Calculated properties

r²SCAN predicts that the La-Mg-Ni compound LaMgNi2 (space group Pnma) has a net magnetic moment μ of 0.0 μB/atom.
r²SCAN gives the La-Ir compound La4Ir (space group I41/amd) (remark: the magnetic order is undecided) a net magnetic moment μ of 0.2 μB/atom.